We ran rev-vdW-DF2 on SiCl2OCH3 adsorbed on Si-terminated TaSi2(10-12) and found that its minimum adsorbate–surface O–Si distance is 1.81 Å, its minimum adsorbate–surface Si–Ta distance is 2.60 Å, its shortest adsorbate-surface Si-Si bond length is 2.68 Å, its r(C–H) within the adsorbate is 1.10 Å, its r(C–O) within the adsorbate is 1.46 Å and its r(O–Si) within the adsorbate is 1.83 Å.
When COOH adsorbed on Si-terminated C54-TiSi2(111) is calculated with rev-vdW-DF2, the minimum adsorbate–surface O–Si distance is 1.82 Å, the minimum adsorbate–surface C–Ti distance is 2.19 Å, the minimum adsorbate–surface C–Si distance is 2.39 Å, the longest O–C bond in the adsorbed species is 1.34 Å and the r(O–H) within the adsorbate is 0.98 Å.
When OH adsorbed on bare NiSi(010), in the setting Pnma, whose b is the shortest axis (coverage 0.89 per nm², intact) is calculated with rev-vdW-DF2 (remark: may include a relaxation of the slab itself; the thin slab distorts; the surface is metastable, as it has a lower form), the shortest O-Si bond length between adsorbate and surface is 1.66 Å.
We ran rev-vdW-DF2 on atomic O adsorbate on the CoSi2(111) surface with Si termination and found that its minimum adsorbate–surface O–Si distance is 1.62 Å and its minimum adsorbate–surface O–Co distance is 1.96 Å.
When MeOH adsorbed on bare Si(100), with buckled dimers (p(2×2)) (adsorbed without dissociation, 0.85/nm²) is calculated with r2SCAN+rVV10, the shortest O-Si bond length between adsorbate and surface is 1.90 Å, the maximum change in C–O bond length upon adsorption is 0.045 Å, the maximum change in O–H bond length upon adsorption is 0.011 Å and the maximum change in C–H bond length upon adsorption is -0.008 Å.
When OH adsorbate on NiSi2(111), Si-terminated is calculated with rev-vdW-DF2, the minimum adsorbate–surface O–Si distance is 1.66 Å and the r(O–H) within the adsorbate is 0.97 Å.
We ran rev-vdW-DF2 on COOH* on Si-terminated t-MoSi2(112) and found that its minimum adsorbate–surface O–Si distance is 1.75 Å, its minimum adsorbate–surface C–Mo distance is 2.23 Å, its minimum adsorbate–surface C–Si distance is 2.29 Å, its longest O–C bond in the adsorbed species is 1.32 Å and its r(O–H) within the adsorbate is 1.00 Å.
We ran rev-vdW-DF2 on atomic O adsorbed on Si-terminated MnP-type RhSi(011) (axes b < a < c) and found that its minimum adsorbate–surface O–Si distance is 1.60 Å and its minimum adsorbate–surface O–Rh distance is 2.31 Å.
We ran rev-vdW-DF2 on atomic O adsorbate on the Mo3Si(110) surface with Si termination and found that its minimum adsorbate–surface O–Si distance is 1.70 Å and its minimum adsorbate–surface O–Mo distance is 2.14 Å.
We ran rev-vdW-DF2 on SiO on Si-precovered Ru(0001) (15.7 Si/nm²) (lateral cell area: 1.02 nm²) (remark: the layer is metastable) and found that its minimum adsorbate–surface O–Si distance is 1.66 Å, its shortest adsorbate-surface Si-Si bond length is 2.51 Å and its r(O–Si) within the adsorbate is 1.73 Å.
We ran rev-vdW-DF2 on SiH3OH* on Si-terminated t-WSi2(112) and found that its minimum adsorbate–surface O–Si distance is 1.97 Å, its r(O–H) within the adsorbate is 0.98 Å, its r(O–Si) within the adsorbate is 1.74 Å and its longest Si–H bond in the adsorbed species is 1.49 Å.
When MeOH adsorbed on dried amorphous SiO2, with strained, exposed Si and 1.4 free OH per nm² (adsorbed without dissociation, 0.69/nm²) is calculated with r2SCAN+rVV10 (remark: one small patch, and a learned potential made the glass; the surface is metastable, as it has a lower form), the shortest O-Si bond length between adsorbate and surface is 1.84 Å, the maximum change in C–O bond length upon adsorption is 0.039 Å, the maximum change in O–H bond length upon adsorption is 0.012 Å and the maximum change in C–H bond length upon adsorption is -0.009 Å.
When PO adsorbed on Co/Si-terminated CoSi(100) is calculated with rev-vdW-DF2, the minimum adsorbate–surface O–Si distance is 1.72 Å, the minimum adsorbate–surface O–Co distance is 2.18 Å, the minimum adsorbate–surface P–Co distance is 2.21 Å, the minimum adsorbate–surface P–Si distance is 2.40 Å and the r(O–P) within the adsorbate is 1.82 Å.
When H2O adsorbed on the clean p(2×2) Si0.5Ge0.5(100) surface with buckled dimers (adsorbed without dissociation, 0.82/nm²) is calculated with r2SCAN+rVV10 (remark: one random arrangement of the alloy), the shortest O-Si bond length between adsorbate and surface is 1.97 Å and the maximum change in O–H bond length upon adsorption is 0.025 Å.
When acetone adsorbed on amorphous Si2N2O with 1.7 NH2, 3.4 OH and 3.4 NH per nm² (adsorbed without dissociation, 0.85/nm²) is calculated with r2SCAN+rVV10 (remark: one small patch, and a learned potential made the glass; the surface is metastable, as it has a lower form), the shortest O-Si bond length between adsorbate and surface is 1.70 Å, the shortest C-N bond length between adsorbate and surface is 1.48 Å, the O-H(surf)···O hydrogen bond length (shortest, H···O) is 1.89 Å and the maximum change in C–O bond length upon adsorption is 0.219 Å.
When SiI2OCH3 adsorbate on NbSi2(10-12), Si-terminated is calculated with rev-vdW-DF2 (remark: some starts fell apart, so it may be short-lived), the minimum adsorbate–surface O–Si distance is 1.89 Å, the minimum adsorbate–surface Si–Nb distance is 2.54 Å, the shortest adsorbate-surface Si-Si bond length is 2.79 Å, the minimum adsorbate–surface I–Nb distance is 3.17 Å, the r(C–H) within the adsorbate is 1.10 Å and the r(C–O) within the adsorbate is 1.46 Å.